Within r2SCAN+U, Ba4Fe6O13 in I-43m, cubic is found to have a mean atomic volume of 19.4 Å³/atom.
Within r2SCAN, RbAgF6 in R-3, rhombohedral is found to have a mean atomic volume of 15.6 Å³/atom.
Fe4Rh in R-3m, rhombohedral was studied in r2SCAN, where its formation energy from the elements equals -0.12 eV per atom.
MnV2O7 in C2, monoclinic was studied in r2SCAN+U, where its formation energy from the elements equals -2.13 eV per atom.